First-principles data

the reaction HfBr2* + H* → HfBr* + HBr* on Hf/N-terminated HfN(100)
functional: rev-vdW-DF2
remark: this method missed its lab check; a lower path, on which other bonds change too, may exist; freeing the products takes more than this barrier; a reactant or product has no intact minimum
activation barrier from reactants adsorbed at infinite separation: 3.41 eV

Si-substituted AlAs (F-43m, 3.12% Si occupancy on the As site, 6.8×10²⁰ cm⁻³), periodically repeated neutral dopants, lattice constants fixed at the undoped r2SCAN values
functional: DFT (r2SCAN)
remark: not checked against measurements
SOC correction to E$_V$ − E$_F$ in a rigid-band model of the pristine host at equal hole density: 0.077 eV

clean β-Si$_3$N$_4$(0001) slab, N atom (bonded to 2 H and N, and to Si of the surface; donating 2 H bonds to N) of intact adsorbed N2H4, surface coverage 0.67 nm⁻²
functional: PBEsol ΔSCF on r2SCAN+rVV10 geometries
remark: its lab check passed, but had no case like this; the surface is metastable, as it has a lower form
N 1s core-level binding energy (CLBE, from the surface's pre-adsorption vacuum level, aligned to one measured peak): 406.84 eV
nitrogen 1s core-electron binding energy shift (ΔCEBE) from the same level in the substrate: 4.03 eV

the reaction SiH3CH3* → SiH2CH3* + H* on Ru/Si-terminated CsCl-type RuSi(110) precovered with 7.2 Cl per nm², 0.97 nm² cell
functional: rev-vdW-DF2
remark: this method missed its lab check on clean surfaces' barriers; the layer rearranges into a higher form than its reference, and a lower one may exist; the surface itself rearranges
forward activation barrier from the adsorbed reactant: 0.55 eV

AlN(10$\bar{1}$0) surface terminated by one NH$_2$ per top-layer Al and one H per top-layer N, reaction N-AlMe(OiPr)* + N2H4 → N-Al(OiPr)(NHNH2)* + CH4 (co-reactant's ligand exchange; following N-H* + AlMe2(OiPr) → N-AlMe(OiPr)* + CH4; the grafted Al is bonded to one N and one NH2 of the surface), cell cross-section 0.93 nm² parallel to the surface
functional: transition-state theory on RPBE//r2SCAN+rVV10
remark: r2SCAN+rVV10 missed its lab check on barriers; a higher saddle may lie on the way; a lower path may exist
log10 of the gas-surface reaction rate in s⁻¹ per free site at a reactant gas pressure of 1 Torr and 100 °C: -20.6
log10 of the gas-surface reaction rate in s⁻¹ per free site at a reactant gas pressure of 1 Torr and 200 °C: -15.8
log10 of the gas-surface reaction rate in s⁻¹ per free site at a reactant gas pressure of 1 Torr and 300 °C: -12.6
log10 of the gas-surface reaction rate in s⁻¹ per free site at a reactant gas pressure of 1 Torr and 400 °C: -10.4

ordered Hf$_{0.5}$Zr$_{0.5}$O$_2$ [Pc], Al-W pair (Al$_\text{Zr}$–W$_\text{Hf}$), polar orthorhombic phase, Hf and Zr in alternate (001) planes, charge -3, spin 1, about C1 symmetry, nucleus: Zr with 7 O at 2.04 to 2.29 Å, 3.44 Å from the atom with the most spin
functional: PBEsol on HSE06 geometries
remark: not checked against measurements
quadrupole interaction constant eQV_zz/h for zirconium-91: 17.6 MHz

RuAl [Pm$\bar{3}$m], random substitution of aluminum by titanium, concentration 12% on the aluminum sublattice, 6.1 per 100 sites overall
functional: LDA on PBEsol geometries
Fermi-level DOS per atom: 0.78 states/(eV atom)

γ-InSe [R3m], interstitial Pd
functional: r2SCAN+rVV10 with HSE06 band edges
remark: a lower state may be missing; less sure for a partly filled d or f shell
(0/+1) charge transition level above the VBM: 0.15 eV
(0/+1) charge transition level below the CBM: 1.00 eV